ε-tantalum(III) nitride (P-62m) | r2SCAN (remark: metallic, and in good metals electrons carry most of the heat) | electronic thermal conductivity κ_e at room temperature estimated using the Wiedemann-Franz law 64 W/m-K | bulk modulus divided by modulus of rigidity 1.64 | longitudinal speed of sound 6.45 km/s | speed of sound (transverse waves) 3.74 km/s | mean acoustic wave velocity 4.15 km/s | Debye temperature T_D 550 K | κ_L,min 1.5 W/m-K
MgV4GaC2 (P-6m2) | r2SCAN (remark: metallic, and in good metals electrons carry most of the heat) | electronic thermal conductivity κ_e at room temperature estimated using the Wiedemann-Franz law 17 W/m-K | bulk modulus divided by modulus of rigidity 1.39 | longitudinal speed of sound 7.39 km/s | speed of sound (transverse waves) 4.48 km/s | mean acoustic wave velocity 4.95 km/s | Debye temperature T_D 635 K | κ_L,min 1.7 W/m-K
Sc3GaO (P63/mmc) | r2SCAN (remark: metallic, and in good metals electrons carry most of the heat) | electronic thermal conductivity κ_e at room temperature estimated using the Wiedemann-Franz law 6.1 W/m-K | bulk modulus divided by modulus of rigidity 1.52 | longitudinal speed of sound 6.27 km/s | speed of sound (transverse waves) 3.71 km/s | mean acoustic wave velocity 4.11 km/s | Debye temperature T_D 480 K | κ_L,min 1.2 W/m-K
Sr2Al3Ge (Pmm2) | r2SCAN (remark: metallic, and in good metals electrons carry most of the heat) | electronic thermal conductivity κ_e at room temperature estimated using the Wiedemann-Franz law 17 W/m-K | bulk modulus divided by modulus of rigidity 1.23 | longitudinal speed of sound 5.41 km/s | speed of sound (transverse waves) 3.38 km/s | mean acoustic wave velocity 3.72 km/s | Debye temperature T_D 370 K | κ_L,min 0.75 W/m-K
Ir2ZnAl (P4/mmm) | r2SCAN (remark: metallic, and in good metals electrons carry most of the heat) | electronic thermal conductivity κ_e at room temperature estimated using the Wiedemann-Franz law 250 W/m-K | bulk modulus divided by modulus of rigidity 1.97 | longitudinal speed of sound 5.26 km/s | speed of sound (transverse waves) 2.89 km/s | mean acoustic wave velocity 3.23 km/s | Debye temperature T_D 404 K | κ_L,min 1.1 W/m-K
IrB (iridium monoboride) (Cmcm) | r2SCAN (remark: metallic, and in good metals electrons carry most of the heat) | electronic thermal conductivity κ_e at room temperature estimated using the Wiedemann-Franz law 68 W/m-K | bulk modulus divided by modulus of rigidity 2.60 | longitudinal speed of sound 4.71 km/s | speed of sound (transverse waves) 2.37 km/s | mean acoustic wave velocity 2.66 km/s | Debye temperature T_D 351 K | κ_L,min 1.0 W/m-K
InSb2Te4 (R-3m) | r2SCAN+rVV10 (remark: metallic, and in good metals electrons carry most of the heat) | κ_e at room temperature (Wiedemann–Franz, r2SCAN) 2.8 W/m-K | bulk modulus divided by modulus of rigidity 2.44 | longitudinal speed of sound 2.88 km/s | speed of sound (transverse waves) 1.48 km/s | mean acoustic wave velocity 1.66 km/s | Debye temperature T_D 156 K | κ_L,min 0.32 W/m-K
SrPd2Al (Pmmn) | r2SCAN (remark: metallic, and in good metals electrons carry most of the heat) | electronic thermal conductivity κ_e at room temperature estimated using the Wiedemann-Franz law 67 W/m-K | bulk modulus divided by modulus of rigidity 2.49 | longitudinal speed of sound 3.88 km/s | speed of sound (transverse waves) 1.99 km/s | mean acoustic wave velocity 2.22 km/s | Debye temperature T_D 236 K | κ_L,min 0.55 W/m-K